| compound | symmetry | method | HSE06 single-axis weight of the spin polarisation at the bottom of the conduction band [%] | CB-edge spin splitting Δc from HSE06 [meV] | HSE06+SOC band gap [eV] | spin splitting at the top of the valence band with the HSE06 hybrid functional [meV] | linear spin-splitting coefficient at the valence band maximum (HSE06) [eV Å] | linear spin-splitting coefficient at the conduction band minimum (HSE06) [eV Å] |
|---|---|---|---|---|---|---|---|---|
| tetragonal AgCu₂NbSe₄ | P4̄2m | HSE06 with spin-orbit coupling | 50 | 0.000 | 2.03 | 0.000 | 0.06 | 0.11 |
| rhombohedral CdGa₄Sb₄Se | R3m | HSE06 with spin-orbit coupling | 50 | 0.000 | 0.33 | 0.000 | 0.01 | 0.24 |